Simulation summary

When rhombohedral La2Th3 (space group R-3m) is calculated with r2SCAN+rVV10, the density ρ is 9.99 g cm⁻³, the atomisation energy per atom is 5.47 eV atom⁻¹ and the total density of states (TDOS) at EF is 1.409 per eV per atom.